{"compound": "TiCoS2", "space_group": "P-31m", "method": "PBEsol+SOC", "remark": "doubtful: it includes the strain energy of another functional's geometry", "energy of mixing from TiS and CoS in the P63/mmc structure [meV/atom]": 137.6}